r2SCAN gives a nanosheet of Cl$_{18}$Pb$_2$SiZn$_3$ an energy of formation of -1.07 eV per atom.
PBE predicts that hexagonal Fe$_4$HfTa [P6$_3$mc, No. 186] has an energy of formation of -0.25 eV per atom.
rSCAN predicts that AuB3P3 [Pm] (remark: doubtful: it includes the strain energy of another functional's geometry) has an energy of formation of 0.13 eV per atom.
SevenNet-l3i5 (machine-learned potential) predicts that cubic Ba$_2$O$_6$RuZr [Fm$\bar{3}$m, No. 225] has an energy of formation of -2.50 eV per atom.